First-principles data

[ωB97M-V//ωB97X-D3(BJ)] homogeneous gas-phase protolytic reaction between HfI₄ and N₂H₄ producing Hf(NH₂NH)I₃ and HI (remark: this method missed its lab check on activation energies; the saddle lies below the separated products): enthalpy of activation at 298 K (singlet pathway, from separated reactants) = -10.1 kJ mol⁻¹
[optB88-vdW//rev-vdW-DF2] CCN* → CN* + C* on Si-terminated Mo₃Si(110) (remark: the same calculation in rev-vdW-DF2 missed its lab check): Ea from the adsorbed reactant = 1.63 eV
[HSE06] O vacancy with 2 added H atoms near the amorphous Al₂O₃/amorphous In₃GaZn₂O₈ interface, 0.4 Å from interface 1 on the amorphous In₃GaZn₂O₈ side (remark: one site in one model; the passivant doesn't stay bonded at the defect; this method missed its lab check): isotropic HFCC (69Ga) of the atom with the largest spin population, charge state +3 = 3850.3 MHz
[r²SCAN+rVV10] a vacancy of S beside a vacancy of S in the same plane in free-standing monolayer 2H-MoS2 (remark: such values missed their lab check): (0/-1) acceptor level above the valence band = 1.43 eV, (0/-1) acceptor level below the conduction band = 0.33 eV, ε(0/-1) − E_vac = -4.73 eV, (-1/-2) double acceptor level above the valence band = 2.34 eV, (-1/-2) double acceptor level below the conduction band = -0.58 eV, ε(-1/-2) − E_vac = -3.82 eV
[r²SCAN] amorphous InGaZnO₄, O atom (bonded to 2 In, 1 Ga and 1 Zn; 3.63 Å from the defect) at an O vacancy (charge +2; the missing O was bonded to 3 In and 1 Zn; nearest metals In at 2.1 Å, Zn at 2.2 Å, In at 2.4 Å, In at 2.9 Å and Ga at 3.0 Å) (remark: not checked against measurements; a learned potential made the glass; without the cell's charged background, about 0.2 eV higher per unit of positive charge; with the core hole its sign may differ): initial-state O 1s core-level shift (CLS) from the mean O binding energy in the defect-free film = 0.35 eV, O 1s binding energy shift without final-state effects, relative to the same atom in the absence of the defect = -0.13 eV
[optB88-vdW//rev-vdW-DF2] surface-bound N(CH₃)₂ on the Si-terminated (112) plane of tetragonal-phase MoSi₂, lateral cell area: 1.24 nm² (remark: not checked against measurements; the surface itself rearranges): adlayer formation energy per adsorbate at 5.6 nm⁻², from CH₄(g), NH₃(g) and H₂(g) = 1.02 eV, adlayer formation energy per adsorbate at 6.5 nm⁻², from CH₄(g), NH₃(g) and H₂(g) = 1.29 eV
[r²SCAN+rVV10] clean Si(100)-p(2×2) with buckled dimers, reaction PH2(tBu) → PH(tBu)* + H* (PH2(tBu) = (tert-butyl)phosphine), slab cell with a surface area of 1.18 nm² (remark: not checked against measurements): ΔE, separated reactants → adsorbed products, annealed surface = -2.37 eV
[scalar-relativistic PBE0] Sr + Sr system (two neutral atoms in free space), lowest-energy state found, zero impact parameter, as a function of c.m. collision energy (remark: not checked against measurements): turning-point distance for a collision energy of 1000 eV = 0.636 Å, turning-point distance for a collision energy of 3000 eV = 0.4552 Å
[r²SCAN+rVV10//rev-vdW-DF2] cyclo[CH2CH2CH2CHCH] adsorbed on Mo(110) (remark: the same calculation in rev-vdW-DF2 missed its lab check on binding energies): adsorption free energy in the harmonic approximation at 200 °C and 10 Pa = -0.80 eV, adsorption free energy in the harmonic approximation at 300 °C and 10 Pa = -0.52 eV, adsorption free energy in the harmonic approximation at 400 °C and 10 Pa = -0.24 eV
[r²SCAN+rVV10] Pca2₁ Hf₀.₅Zr₀.₅O₂ with 12.5% Sc on cation sites, compensated by vacancies on 3.12% of O sites, one Hf₁₄Zr₁₄Sc₄O₆₂ quasi-random supercell as a single-domain (001) film, equibiaxial strain of 0%, Voigt axes set with 1 on the long axis and 3 on the polarization vector counted from the fluorite structure (remark: not checked against measurements; functionals disagree widely): effective thin-film piezoelectric coefficient d33,f (substrate-clamped, along the surface normal) = -1.02 pm/V
[r²SCAN+rVV10] OSG network (SiCOH) of composition Si₂₂C₂₂O₃₃H₆₆ with as many CH3 groups as silicon atoms, one He atom, bottleneck geometry for a single cell: centre to nearest atom of the empty glass 1.33 Å, shortest guest–glass separation He···H 2.20 Å (remark: not checked against measurements; the glass is a bond-switching model): energy barrier for permeation from the gas phase to the highest saddle point on the most favourable path through the glass = 0.19 eV, bottleneck energy of the easiest diffusion path through the glass, relative to the most stable site = 0.21 eV, change in the permeation barrier due to zero-point motion = 0.03 eV
[HSE06 on r²SCAN+rVV10 geometries] vacuum-separated ZrO₂ (001) slab containing 7 cation planes and constructed from the non-centrosymmetric orthorhombic structure (space group Pca2_1), polar axis [001], no adsorbates, faces labeled by the initial (as-cut) polarization direction (remark: not checked against measurements; the film left that phase as it relaxed, and what it became depends on the search; the k-mesh can miss a band edge): ionization energy (IE) of the surface toward which the polarization points = 8.12 eV, ionisation potential at the negatively polarised face = 8.06 eV, EA of the positively polarized surface = 3.05 eV, electron affinity of the negative polar surface = 3.00 eV, calculated energy band gap (counting any surface states) = 5.1 eV
[one-shot HSE06 on r²SCAN+rVV10 orbitals and geometries] free-standing (001) slab of monoclinic (P21/c) Hf₀.₅Zr₀.₅O₂ with 6 cation layers, alternating Hf and Zr planes, +3% biaxial strain, clean surfaces (remark: not checked against measurements): surface energy σ (mean of both faces, relative to the equally strained crystal) = 1.5 J/m2, energy with respect to strain-free monoclinic bulk (P21/c) = 525.4 meV per cation, E_bulk(parent crystal, same strain) − E_bulk(monoclinic P21/c, unstrained) = 85.4 meV per cation
[ωB97M-V//r²SCAN+rVV10] Ge(100)-(2×1) with H-Ge-Ge-H surface dimers (one H per dimer atom), reaction BuSH → SBu* + H* (by S-H scission; BuSH = butanethiol), slab cell with a surface area of 1.28 nm² (remark: r2SCAN+rVV10 missed its lab check on barriers): surface reaction barrier starting from the adsorbed state = 1.59 eV, energy of the transition state with respect to the separated reactants = 1.10 eV
[transition-state theory on RPBE//r²SCAN+rVV10] SiO₂(101) surface (α-cristobalite) bearing 4.9 OH/nm² as single silanols, reaction O-Si(nPr)(OMe)2* + H2O → O-Si(nPr)(OH)(OMe)* + MeOH (co-reactant's ligand exchange; following O-H* + Si(nPr)(OMe)3 → O-Si(nPr)(OMe)2* + MeOH; the grafted Si is bonded to one O of the surface), lateral cell area of 1.63 nm² (remark: r2SCAN+rVV10 missed its lab check on barriers; a higher saddle may lie on the way): log10 of the reaction rate per free site in s⁻¹ from the gas at 1 Torr and 100 °C = -15.8, log10 of the reaction rate per free site in s⁻¹ from the gas at 1 Torr and 200 °C = -12.4, log10 of the reaction rate per free site in s⁻¹ from the gas at 1 Torr and 300 °C = -10.2, log10 of the reaction rate per free site in s⁻¹ from the gas at 1 Torr and 400 °C = -8.6, log10 k_ads→TS (k in s⁻¹) at 100 °C = -8.1, log10 k_ads→TS (k in s⁻¹) at 200 °C = -4.0
[r²SCAN] magnesium oxide (MgO), point defect Re(Mg): Bader charge on Re for defect charge state q = +4 = 2.80 e, Bader charge on Re for defect charge state q = +3 = 2.50 e, Bader charge on Re for defect charge state q = +2 = 2.12 e, Bader charge on Re for defect charge state q = +1 = 1.60 e, Bader charge on Re for defect charge state q = 0 = 1.02 e, Bader charge on Re for defect charge state q = -1 = 0.42 e
[LAK on r²SCAN geometries] amorphous multicomponent oxide with In, Ga and Zn cations in a mole ratio of 2:1:2, Zn atom (bonded to 4 O; 3.46 Å from the defect) at interstitial H (charge -1; as H on metal; nearest metals In at 1.9 Å, In at 2.0 Å, Zn at 3.1 Å, Zn at 3.2 Å and In at 3.3 Å) (remark: such values missed their lab check; a learned potential made the glass; the structure isn't a minimum in HSE06; usually not the lowest form at this charge): zinc-67 quadrupolar coupling C_Q = -24.0 MHz
[PBE0-D3(BJ)] gas-phase reaction HfCl3(NiPr2) → HfCl3(NHiPr) + propene: absolute value of the TS imaginary frequency = 1262 cm^-1, dTS(C-H), breaking bond = 1.222 Å, dTS(N-C), breaking bond = 2.521 Å, forming N-H bond length in the transition state = 1.644 Å
[r²SCAN + harmonic transition-state theory] hexagonal Ti in P6₃/mmc, B interstitial migration, direction of minimum diffusion coefficient: [001] (remark: this method missed its lab check on diffusivities): log₁₀[D(100 °C)/(m² s⁻¹)] = -24.8, log₁₀[D(400 °C)/(m² s⁻¹)] = -16.2, log₁₀[D(800 °C)/(m² s⁻¹)] = -12.2, diffusion activation energy Q (from the slope of the Arrhenius plot at 400 °C) = 1.42 eV, log10 of the diffusion pre-exponential factor D0 (m²/s) at 400 °C = -5.5
[r²SCAN+rVV10 + transition-state theory with a kT/h prefactor] SiO₂/Si₀.₇₅Ge₀.₂₅(001) interface with the Si₀.₇₅Ge₀.₂₅ strained to Si, Si dangling bond (backed by two Si and one Ge, a model of the Pb1 centre) near the interface, 1.0 Å into the Si0.75Ge0.25 from interface 1, total charge 0, reaction: Si• + HF → Si-F + H (remark: one path at one site in one model; a route with other bond changes is lower; an end point may not be fully relaxed; more than one step, with one saddle converged; the path dips below its start; not checked against measurements): log10 of the forward rate constant (s⁻¹) from the ZPE-corrected barrier at 125 °C = -6.2, log10 of the forward rate constant (s⁻¹) from the ZPE-corrected barrier at 400 °C = 1.8
[HSE06] fluorine interstitial defect in a-In-Ga-O, In/Ga = 1/1, site where it relaxes to a fluoride ion in charge state -1, d(F–In) = 2.17, 2.62 Å, d(F–Ga) = 2.24 Å, EF = E_CBM, μ_F = ½E(F₂) (remark: a learned potential made the glass; not checked against measurements; one site in one model; includes a lasting rearrangement of the glass): defect formation energy, q = -1 = -2.88 eV
[r²SCAN] amorphous multicomponent oxide with In, Ga and Zn cations in a mole ratio of 3:1:2, In atom (bonded to 5 O; 2.54 Å from the defect) at an O vacancy (charge 0; the missing O was bonded to 3 In and 1 Zn; nearest metals Zn at 1.6 Å, In at 1.9 Å, In at 2.5 Å, In at 2.9 Å and In at 3.1 Å) (remark: such values missed their lab check, which had only other elements; a learned potential made the glass; it may ionize in a larger cell): ¹¹⁵In quadrupolar coupling constant C_Q = 213 MHz, EFG asymmetry parameter η = 0.46
[RPBE ΔSCF on r²SCAN+rVV10 geometries] clean NiAl(110), N atom (bonded to 2 C and Hf, and to Al of the surface) of intact adsorbed HfCp(NMe2)3, adsorption density 1.08 nm⁻² (remark: its lab check passed, but had no case like this; the hole is probably overscreened in this small cell): N 1s binding energy (referenced to the Fermi level, calibrated to one measured line) = 398.84 eV
[ωB97M-V//ωB97X-D3(BJ)] gas-phase addition MoO2(acac)2 + HCl → MoO(acac)2(OH)Cl, acac: acetylacetonate (remark: not checked against measurements; part of the path wasn't followed, so the barrier may be higher): enthalpy of activation at 298 K (singlet pathway, from separated reactants) = 70.3 kJ mol⁻¹